Simulation summary

formula; symmetry; theory; result
YAgO; Cmce; r²SCAN; "imaginary part of the interband dielectric function at 3 eV 3.3; imaginary part of the interband dielectric function at 5 eV 4.4"
Sc₄PtGa₃; P4/mmm; r²SCAN; "imaginary part of the interband dielectric function at 0.5 eV 22; imaginary part of the interband dielectric function at 0.75 eV 30; imaginary part of the interband dielectric function at 1 eV 44; imaginary part of the interband dielectric function at 1.25 eV 45; imaginary part of the interband dielectric function at 1.5 eV 34; imaginary part of the interband dielectric function at 2 eV 21"
Ca₂Ni₄PdAs₃; P4̄m2; r²SCAN; "imaginary part of the interband dielectric function at 3 eV 7.5; imaginary part of the interband dielectric function at 5 eV 6.8"
SmZnGa; P6₃/mmc; r²SCAN; "imaginary part of the interband dielectric function at 0.5 eV 113; imaginary part of the interband dielectric function at 0.75 eV 30; imaginary part of the interband dielectric function at 1 eV 19; imaginary part of the interband dielectric function at 1.25 eV 25; imaginary part of the interband dielectric function at 1.5 eV 22; imaginary part of the interband dielectric function at 2 eV 12"
Ca₂Zn₃Sn; Fmmm; r²SCAN; "imaginary part of the interband dielectric function at 0.5 eV 32; imaginary part of the interband dielectric function at 0.75 eV 55; imaginary part of the interband dielectric function at 1 eV 34; imaginary part of the interband dielectric function at 1.25 eV 32; imaginary part of the interband dielectric function at 1.5 eV 23; imaginary part of the interband dielectric function at 2 eV 20"
La₂PS; R3̄m; r2SCAN+rVV10; "imaginary part of the interband dielectric function at 0.5 eV 1.5; imaginary part of the interband dielectric function at 0.75 eV 0.75; imaginary part of the interband dielectric function at 1 eV 0.34; imaginary part of the interband dielectric function at 1.25 eV 0.18; imaginary part of the interband dielectric function at 1.5 eV 0.17; imaginary part of the interband dielectric function at 2 eV 0.54"
La₅Ru₃Al₂; I2₁3; r²SCAN; "imaginary part of the interband dielectric function at 0.5 eV 53; imaginary part of the interband dielectric function at 0.75 eV 41; imaginary part of the interband dielectric function at 1 eV 27; imaginary part of the interband dielectric function at 1.25 eV 31; imaginary part of the interband dielectric function at 1.5 eV 29; imaginary part of the interband dielectric function at 2 eV 27"
Pt₂Ag₆Au; C2/m; r²SCAN; "imaginary part of the interband dielectric function at 0.5 eV 79; imaginary part of the interband dielectric function at 0.75 eV 38; imaginary part of the interband dielectric function at 1 eV 21; imaginary part of the interband dielectric function at 1.25 eV 15; imaginary part of the interband dielectric function at 1.5 eV 14; imaginary part of the interband dielectric function at 2 eV 12"
In5Al; Cm; r²SCAN; "imaginary part of the interband dielectric function at 3 eV 5.5; imaginary part of the interband dielectric function at 5 eV 1.1"
WMo₂Te₂S₄; P3m1; r2SCAN+rVV10; "imaginary part of the interband dielectric function at 0.5 eV 0.02; imaginary part of the interband dielectric function at 0.75 eV 0.03; imaginary part of the interband dielectric function at 1 eV 1.2; imaginary part of the interband dielectric function at 1.25 eV 5.2; imaginary part of the interband dielectric function at 1.5 eV 5.9; imaginary part of the interband dielectric function at 2 eV 8.9"
Ca₂Pd₂Cu; C2/c; r²SCAN; "imaginary part of the interband dielectric function at 0.5 eV 57; imaginary part of the interband dielectric function at 0.75 eV 39; imaginary part of the interband dielectric function at 1 eV 24; imaginary part of the interband dielectric function at 1.25 eV 18; imaginary part of the interband dielectric function at 1.5 eV 16; imaginary part of the interband dielectric function at 2 eV 12"
PdGe2; Pnnm; r²SCAN; "imaginary part of the interband dielectric function at 0.5 eV 32; imaginary part of the interband dielectric function at 0.75 eV 23; imaginary part of the interband dielectric function at 1 eV 24; imaginary part of the interband dielectric function at 1.25 eV 28; imaginary part of the interband dielectric function at 1.5 eV 23; imaginary part of the interband dielectric function at 2 eV 20"
Ti2PTe; R3m; r²SCAN; "imaginary part of the interband dielectric function at 3 eV 14; imaginary part of the interband dielectric function at 5 eV 7.2"
Ba2Ga5Ge; Cmcm; r²SCAN; "imaginary part of the interband dielectric function at 3 eV 17; imaginary part of the interband dielectric function at 5 eV 5.6"
Zr₂Cu₂Zn₁₅; R3̄m; r²SCAN; "imaginary part of the interband dielectric function at 0.5 eV 80; imaginary part of the interband dielectric function at 0.75 eV 60; imaginary part of the interband dielectric function at 1 eV 35; imaginary part of the interband dielectric function at 1.25 eV 25; imaginary part of the interband dielectric function at 1.5 eV 23; imaginary part of the interband dielectric function at 2 eV 19"
MgZr₂Co₂; P4/mbm; r²SCAN; "imaginary part of the interband dielectric function at 3 eV 19; imaginary part of the interband dielectric function at 5 eV 7.4"
Ba₂SrZn₉; R3̄m; r²SCAN; "imaginary part of the interband dielectric function at 3 eV 12; imaginary part of the interband dielectric function at 5 eV 3.6"
CoZnGa₄; Ibam; r²SCAN; "imaginary part of the interband dielectric function at 3 eV 21; imaginary part of the interband dielectric function at 5 eV 7.4"
Y₆P₂SeS₃; C2/m; r²SCAN; "imaginary part of the interband dielectric function at 3 eV 2.9; imaginary part of the interband dielectric function at 5 eV 6.3"
ThRhP; P63/mmc; r²SCAN; "imaginary part of the interband dielectric function at 3 eV 18; imaginary part of the interband dielectric function at 5 eV 11"
YNiGe; Pnma; r²SCAN; "imaginary part of the interband dielectric function at 0.5 eV 36; imaginary part of the interband dielectric function at 0.75 eV 17; imaginary part of the interband dielectric function at 1 eV 13; imaginary part of the interband dielectric function at 1.25 eV 18; imaginary part of the interband dielectric function at 1.5 eV 17; imaginary part of the interband dielectric function at 2 eV 15"
Au₆InSn; P4/mmm; r²SCAN; "imaginary part of the interband dielectric function at 3 eV 7.6; imaginary part of the interband dielectric function at 5 eV 5.3"
CaGaAl; P6₃mc; r²SCAN; "imaginary part of the interband dielectric function at 3 eV 16; imaginary part of the interband dielectric function at 5 eV 4.8"
Ba₃Nb₂S₇; I4/mmm; r2SCAN+rVV10; "imaginary part of the interband dielectric function at 0.5 eV 0.82; imaginary part of the interband dielectric function at 0.75 eV 5.1; imaginary part of the interband dielectric function at 1 eV 15; imaginary part of the interband dielectric function at 1.25 eV 3.3; imaginary part of the interband dielectric function at 1.5 eV 0.53; imaginary part of the interband dielectric function at 2 eV 2.7"
Y₆Pd₅Au; Immm; r²SCAN; "imaginary part of the interband dielectric function at 3 eV 5.2; imaginary part of the interband dielectric function at 5 eV 12"
La₂Pd₅Ga₅; Pmmm; r²SCAN; "imaginary part of the interband dielectric function at 3 eV 9.0; imaginary part of the interband dielectric function at 5 eV 8.2"
Ag₂AlTeSe₄; P1; r2SCAN+rVV10; "imaginary part of the interband dielectric function at 0.5 eV 4.5; imaginary part of the interband dielectric function at 0.75 eV 12; imaginary part of the interband dielectric function at 1 eV 7.1; imaginary part of the interband dielectric function at 1.25 eV 3.2; imaginary part of the interband dielectric function at 1.5 eV 3.1; imaginary part of the interband dielectric function at 2 eV 5.4"
Sc₂MnSnC; P4/mmm; r²SCAN; "imaginary part of the interband dielectric function at 0.5 eV 33; imaginary part of the interband dielectric function at 0.75 eV 33; imaginary part of the interband dielectric function at 1 eV 29; imaginary part of the interband dielectric function at 1.25 eV 29; imaginary part of the interband dielectric function at 1.5 eV 18; imaginary part of the interband dielectric function at 2 eV 13"
YHfCu₂Sn₂; P3̄m1; r²SCAN; "imaginary part of the interband dielectric function at 0.5 eV 28; imaginary part of the interband dielectric function at 0.75 eV 31; imaginary part of the interband dielectric function at 1 eV 26; imaginary part of the interband dielectric function at 1.25 eV 18; imaginary part of the interband dielectric function at 1.5 eV 15; imaginary part of the interband dielectric function at 2 eV 18"
SrCo₂Si; P6₃/mmc; r²SCAN; "imaginary part of the interband dielectric function at 3 eV 8.1; imaginary part of the interband dielectric function at 5 eV 4.7"
Sr₂Zn₁₇; R3̄m; r²SCAN; "imaginary part of the interband dielectric function at 0.5 eV 144; imaginary part of the interband dielectric function at 0.75 eV 77; imaginary part of the interband dielectric function at 1 eV 44; imaginary part of the interband dielectric function at 1.25 eV 32; imaginary part of the interband dielectric function at 1.5 eV 33; imaginary part of the interband dielectric function at 2 eV 32"
KAu3In4; P4/mmm; r²SCAN; "imaginary part of the interband dielectric function at 3 eV 7.1; imaginary part of the interband dielectric function at 5 eV 3.4"